DFT results

Formula & System & Functional & Remark & Modification-induced vacuum level shift, measured against the potential deep inside the slab [eV] \\
\hline
H-terminated Si(111) surface, one H atop each top Si atom, after Br substitution of 5.2 H nm⁻² & A = 1.15 nm² per surface cell & HSE06//r2SCAN+rVV10 & r2SCAN+rVV10 missed its lab check on level shifts & 0.75 \\
amorphous HfO2 with 6.7 OH per nm², after adsorbing 3.3 HF per nm² & 1.20 nm² cell & HSE06//r2SCAN+rVV10 & a rebuilt layer, which a real surface needn't reach; one patch of a glass that a learned potential made & 0.49 \\